Compound  Space group  System  Functional  Cubic force at classical thermal amplitudes (% of harmonic)  Four-phonon scattering as a percentage of all scattering of heat-carrying phonons  Percent of lattice heat conduction due to interband phonon tunneling
La2NTeF  I-4m2  at 600 K  DFT (r2SCAN)  21  20  10